DFT results

At the r2SCAN meta-GGA level, N5ScY4 (space group #87) shows a cell volume per atom of 14.0 Å³/atom.

According to r2SCAN meta-GGA, Al3Cu7 (space group #12) has a cell volume per atom of 12.2 Å³/atom.